{"compound": "Ti₂InC MAX phase", "method": "r2SCAN", "resistivity at 300 K of a square wire 8 nm wide in r2SCAN [μΩ cm]": 18.4}
{"compound": "LaAgAl₃", "space_group": "I4mm", "method": "r2SCAN", "resistivity at 300 K of a square wire 8 nm wide in r2SCAN [μΩ cm]": 46.8, "thermal conductivity of the electrons at 300 K [W/(m K)]": 40}
{"compound": "ZrTiN₂", "space_group": "R-3m", "method": "r2SCAN", "resistivity at 300 K of a square wire 8 nm wide in r2SCAN [μΩ cm]": 28.2}
{"compound": "TiZnAl₂", "space_group": "P4/mmm", "method": "r2SCAN", "resistivity at 300 K of a square wire 8 nm wide in r2SCAN [μΩ cm]": 22.6, "thermal conductivity of the electrons at 300 K [W/(m K)]": 109}
{"compound": "LuHfC₂", "space_group": "R-3m", "method": "r2SCAN", "resistivity at 300 K of a square wire 8 nm wide in r2SCAN [μΩ cm]": 20.5}
{"compound": "ScMoRu2", "space_group": "Fm-3m", "method": "r2SCAN", "resistivity at 300 K of a square wire 8 nm wide in r2SCAN [μΩ cm]": 75.3}
{"compound": "Li₂IrSi", "space_group": "F-43m", "method": "r2SCAN", "resistivity at 300 K of a square wire 8 nm wide in r2SCAN [μΩ cm]": 20.1}
{"compound": "YbYSn4", "space_group": "Amm2", "method": "r2SCAN", "resistivity at 300 K of a square wire 8 nm wide in r2SCAN [μΩ cm]": 31.2}
{"compound": "LiOsBe₃Si", "space_group": "R3m", "method": "r2SCAN", "resistivity at 300 K of a square wire 8 nm wide in r2SCAN [μΩ cm]": 46.5}
{"compound": "La₃AsBr₃", "space_group": "Pm-3m", "method": "r2SCAN", "resistivity at 300 K of a square wire 8 nm wide in r2SCAN [μΩ cm]": 56.7}
{"compound": "PdCd", "space_group": "P4/mmm", "method": "r2SCAN", "resistivity at 300 K of a square wire 8 nm wide in r2SCAN [μΩ cm]": 13.3}
{"compound": "CaZn₅", "space_group": "P6/mmm", "method": "r2SCAN", "resistivity at 300 K of a square wire 8 nm wide in r2SCAN [μΩ cm]": 17.4}